Calculations on CaRh2In (Fm-3m) with r²SCAN yield an interband contribution to ε2 at 3 eV of 12 and an interband contribution to ε2 at 5 eV of 4.3.
With r²SCAN, we obtain for rocksalt scandium monoselenide a wavelength of the reflectance dip of 460 nm and a reflectivity at the dip wavelength of 4 %.
With r²SCAN+U, we obtain for EuCu(SeO₃)₂ (C2/c, monoclinic) a mean Bader charge on europium atoms of 1.98 e, a mean Bader charge on copper atoms of 0.97 e, a mean Bader charge on selenium atoms of 2.03 e and a mean Bader charge on oxygen atoms of -1.17 e.
Calculations on Na2PtH6 (Fm-3m) with r²SCAN yield a theoretical direct band gap with SOC of 4.60 eV.
Calculations on MgTi5Ir6 (Immm) with r²SCAN yield a wavelength of the reflectance dip of 690 nm and a reflectivity at the dip wavelength of 53 %.
Calculations on Au₂TeS (Cm, monoclinic) with r²SCAN+rVV10 yield an interband contribution to ε2 at 3 eV of 5.6 and an interband contribution to ε2 at 5 eV of 13.
With r²SCAN, we obtain for the Ta-Mn-Pt compound Ta₄MnPt₅ (P4/mmm, tetragonal) a magnitude of the spin contribution to the manganese magnetic moment in the presence of SOC of 4.05 μ_B.
With r²SCAN shifted to the HSE06 gap, we obtain for Ba₂H₃Br (P3̄m1, trigonal) a real part of the refractive index at 589 nm with the electric field perpendicular to c of 2.07 and a refractive index nc at 589 nm of 1.99.
With r²SCAN, we obtain for barium rhodium platinum arsenide (Ba₂RhPt₃As₄) (P4̄m2, tetragonal) a D(EF) of 0.56 per eV per atom.
Calculations on Sc6Rh7Ga16 (Fm-3m) with r²SCAN (remark: metallic, and in good metals electrons carry most of the heat) yield a bulk/shear modulus ratio of 2.90, a longitudinal speed of sound of 5.04 km s⁻¹, a vt of 2.45 km s⁻¹, a mean sound velocity vm of 2.75 km s⁻¹, a Debye temperature TD of 324 K and a minimal lattice thermal conductivity (k_min) of 0.87 W/mK.
With r²SCAN+rVV10, we obtain for C18H12N2NiS2 (P21/c) a G of 7.2 GPa, a tensile modulus of 18.9 GPa, a Poisson's ratio of 0.32, a mass density of 1.86 g/cm^3, a bulk modulus under hydrostatic loading of 17.1 GPa and a universal elastic anisotropy (AU) of 2.8.
With r²SCAN+rVV10, we obtain for AgAlBrCl₃ (P1, triclinic) an average QTAIM atomic volume of Ag of 23.7 Å3, an average QTAIM atomic volume of Al of 4.7 Å3, an average QTAIM atomic volume of Br of 38.1 Å3 and an average QTAIM atomic volume of Cl of 32.7 Å3.